Calculated properties

crystal & space group & case & theory & remark & result \\
\hline
ZnSe & F-43m & Mn on Zn's site at the intrinsic stacking fault on (111), charge 0 & r²SCAN & - & magnetic moment of Mn (on the site nearest the fault plane) 4.50 μB; magnetic moment of Mn (far from the fault) 4.49 μB \\
boron monophosphide & F-43m & Mn solute atom at an B lattice site, coherent TB on (111),, rotational twin, charge state -1 & r²SCAN & the charge may not stay on the guest & magnetic moment of Mn (on the site nearest the fault plane) 3.71 μB; magnetic moment of Mn (far from the fault) 0.67 μB \\
metallic silver & Fm-3m & Mn solute atom at an Ag lattice site, coherent TB on (111), & r²SCAN & - & magnetic moment of Mn (on the site nearest the fault plane) 4.38 μB; magnetic moment of Mn (far from the fault) 4.37 μB \\
copper & Fm-3m & foreign Mn atom on the (111) crystal face, (557) vicinal, no reconstruction, ⟨110⟩/{100} steps, terrace width 12.4 Å, Mn terrace adatom (fcc hollow), Mn–Mn separation 7.6 Å along the step direction & GGA-PBEsol & - & magnetic moment of Mn 4.2 μB \\
tantalum(IV) carbide & Fm-3m & interstitial Mn (Mn_i) diffusion & RPBE on r2SCAN geometries & - & magnetic moment of Mn (in the lowest state) 1.03 μB \\
nickel monoaluminide & Pm-3m & Mn on the Ni site (MnNi) & optB86b-vdW on r2SCAN geometries & - & magnetic moment of Mn 1.62 μB \\
dititanium nitride & P42/mnm & Mn on the N site (MnN) & r²SCAN & - & magnetic moment of Mn 0.0 μB; relaxation volume 13.5 Å³; shortest Mn-Ti distance 2.18 Å \\
TiC & Fm-3m & Mn migration by the interstitial mechanism & RPBE on r2SCAN geometries & - & magnetic moment of Mn (in the lowest state) 1.10 μB \\
dimolybdenum nitride & I41/amd & Mn diffusion via vacancies, replacing molybdenum, with a molybdenum-site vacancy as its partner & PBEsol on r2SCAN geometries & - & magnetic moment of Mn (at the transition state) 1.96 μB \\
WC & P-6m2 & Mn migration by the vacancy mechanism, on W's site, paired with a vacancy of W & optB86b-vdW on r2SCAN geometries & - & magnetic moment of Mn (in the lowest state) 0.74 μB \\
gallium monophosphide & F-43m & manganese on a gallium site at an antiphase domain boundary lying on (110), after shear displacement parallel to the boundary plane, starting from the ideal structure, defect charge q = -1 & r2SCAN (VASP) & - & magnetic moment of Mn (on the site nearest the fault plane) 4.07 μB; magnetic moment of Mn (far from the fault) 4.14 μB \\
AlAs & F-43m & Mn on Al's site at the intrinsic stacking fault on (111), charge -1 & r²SCAN & - & magnetic moment of Mn (on the site nearest the fault plane) 4.41 μB; magnetic moment of Mn (far from the fault) 4.40 μB \\
cadmium(II) telluride & F-43m & Mn solute atom at an Cd lattice site, coherent TB on (111),, rotational twin, charge state 0 & r²SCAN & - & magnetic moment of Mn (on the site nearest the fault plane) 4.56 μB; magnetic moment of Mn (far from the fault) 4.56 μB \\
molybdenum & Im-3m & foreign Mn atom on the (110) crystal face, Mn embedded in the topmost layer midway between steps, replacing one Mo, Mn–Mn spacing 8.1 Å parallel to the steps, which run along [1-11] between 11.5 Å terraces on non-reconstructed vicinal (5 4 -1) & RPBE on rescaled PBEsol geometries & - & magnetic moment of Mn 3.1 μB \\
Al & Fm-3m & Mn-F pair (Mn on Al's site and F off-centre on a vacant Al site), 108-site supercell, 3.51 Å apart, on lattice sites 4.88 Å apart, sharing 2 host neighbours, F beside 3 Al & r²SCAN & - & magnetic moment of Mn 3.26 μB; magnetic moment of F 0.01 μB \\
Al3Sc & Pm-3m & Mn on Al's site at the coherent twin boundary on (111) & r²SCAN & - & magnetic moment of Mn (on the site nearest the fault plane) 3.63 μB; magnetic moment of Mn (far from the fault) 3.66 μB \\